First-principles data

With HISS, we obtain for H_i defect in amorphous In-Ga-Zn oxide, cation ratio In:Ga:Zn = 5:1:6 (avg. over sites) (remark: a learned potential made the glass; not checked against measurements; some of its traps are shallow in r2SCAN, and may ionise in a larger cell) an energy difference at charge -1 (hydroxyl next to two trapped electrons minus hydride) of -0.35 eV. With HSE06 (relaxed in HSE06), we obtain for H_i defect in amorphous In-Ga-Zn oxide, cation ratio In:Ga:Zn = 4:2:3 (avg. over sites) (remark: a learned potential made the glass; not checked against measurements; some of its traps are shallow in r2SCAN, and may ionise in a larger cell) an energy difference at charge -1 (hydroxyl next to two trapped electrons minus hydride) of -0.46 eV. Calculations on H_i defect in amorphous In-Ga-Zn oxide, cation ratio In:Ga:Zn = 10:1:1 (avg. over sites) with r2SCAN (remark: a learned potential made the glass; not checked against measurements; some of its traps are shallow in r2SCAN, and may ionise in a larger cell) yield an energy difference at charge -1 (hydroxyl next to two trapped electrons minus hydride) of -0.35 eV. Calculations on interstitial H in amorphous In-Ga oxide (In:Ga = 1:2) (mean over sites) with HSE06 (relaxed in HSE06) (remark: a learned potential made the glass; not checked against measurements; some of its traps are shallow in r2SCAN, and may ionise in a larger cell) yield an energy difference at charge -1 (hydroxyl next to two trapped electrons minus hydride) of -0.34 eV. Calculations on H_i in a-Ga-Zn-O (Ga:Zn = 5:1) (avg. over sites) with HSE06 (remark: a learned potential made the glass; not checked against measurements; some of its traps are shallow in r2SCAN, and may ionise in a larger cell) yield an energy difference at charge -1 (hydroxyl next to two trapped electrons minus hydride) of -0.11 eV. With DD-PBE0, we obtain for H_i defect in amorphous In-Ga-Zn oxide, cation ratio In:Ga:Zn = 1:3:6 (avg. over sites) (remark: a learned potential made the glass; not checked against measurements; some of its traps are shallow in r2SCAN, and may ionise in a larger cell) an energy difference at charge -1 (hydroxyl next to two trapped electrons minus hydride) of -0.24 eV. Calculations on H_i defect in amorphous In-Ga-Zn oxide, cation ratio In:Ga:Zn = 5:1:3 (avg. over sites) with DD-PBE0 (remark: a learned potential made the glass; not checked against measurements; some of its traps are shallow in r2SCAN, and may ionise in a larger cell) yield an energy difference at charge -1 (hydroxyl next to two trapped electrons minus hydride) of -0.51 eV. Calculations on H_i defect in amorphous In-Ga-Zn oxide, cation ratio In:Ga:Zn = 1:3:2 (avg. over sites) with r2SCAN (remark: a learned potential made the glass; not checked against measurements; some of its traps are shallow in r2SCAN, and may ionise in a larger cell) yield an energy difference at charge -1 (hydroxyl next to two trapped electrons minus hydride) of -0.31 eV. Calculations on a-InGaZnO4:H_i (avg. over sites) with DD-PBE0 (remark: a learned potential made the glass; not checked against measurements; some of its traps are shallow in r2SCAN, and may ionise in a larger cell) yield an energy difference at charge -1 (hydroxyl next to two trapped electrons minus hydride) of -0.31 eV. With HSE06, we obtain for H_i in a-In-Zn-O (In:Zn = 1:2) (avg. over sites) (remark: a learned potential made the glass; not checked against measurements; some of its traps are shallow in r2SCAN, and may ionise in a larger cell) an energy difference at charge -1 (hydroxyl next to two trapped electrons minus hydride) of -0.27 eV. Calculations on H_i in a-In-Zn-O (In:Zn = 5:1) (avg. over sites) with HSE06 (relaxed in HSE06) (remark: a learned potential made the glass; not checked against measurements; some of its traps are shallow in r2SCAN, and may ionise in a larger cell) yield an energy difference at charge -1 (hydroxyl next to two trapped electrons minus hydride) of -0.55 eV. Calculations on interstitial H in amorphous Ga-Zn oxide (Ga:Zn = 1:1) (mean over sites) with HSE06 (relaxed in HSE06) (remark: a learned potential made the glass; not checked against measurements; some of its traps are shallow in r2SCAN, and may ionise in a larger cell) yield an energy difference at charge -1 (hydroxyl next to two trapped electrons minus hydride) of -0.16 eV.